Calculated properties

Within PBEsol+D3(BJ), KLaO2 (P63/mmc, no. 194) (under an applied pressure of 10 GPa) is found to have a bulk modulus of 125 GPa. Within PET-OMat-S (machine-learned potential), HfIn5Rh (P4/mmm, no. 123) is found to have a bulk modulus of 80 GPa.